| Crystal | Space group | Case | Method | Result |
|---|---|---|---|---|
| cobalt iridium germanide (CoIr3Ge2) | P-6m2, hexagonal | - | PBEsol+DMFT | largest long-lived d-shell local moment in the paramagnetic state 0.240 μ_B; largest instantaneous d-shell magnetic moment 1.440 μ_B; QP mass enhancement 1.217 |
| Ti5Pb intermetallic | Cmmm, orthorhombic | - | PBEsol+DMFT | largest long-lived d-shell local moment in the paramagnetic state 0.630 μ_B; largest instantaneous d-shell magnetic moment 1.753 μ_B; QP mass enhancement 1.376 |
| Fe3Co2Ni7 intermetallic | C2, monoclinic | -2% biaxial strain in the (001) plane | PBEsol+DMFT | largest long-lived d-shell local moment in the paramagnetic state 2.358 μ_B; largest instantaneous d-shell magnetic moment 2.647 μ_B |
| tantalum titanium selenide (TaTi2Se6) | C2/m, monoclinic | -3.6% biaxial strain in the (001) plane | PBEsol+DMFT | largest long-lived d-shell local moment in the paramagnetic state 0.108 μ_B; largest instantaneous d-shell magnetic moment 1.504 μ_B; QP mass enhancement 1.089 |